First-principles data

With DFT-PBEsol, we obtain for interstitial B at the Σ5 (310)[001] symmetric tilt grain boundary in bcc Mo (0 K tensile test normal to the grain boundary with no lateral cell relaxation, one B atom for every 0.31 nm² of boundary, 52-site bicrystal model measuring 5.2 Å in its narrowest direction with a boundary every 13 Å) (remark: not checked against measurements; usually a few % past an instability) an ideal tensile strength (maximum normal stress) of 33.5 GPa.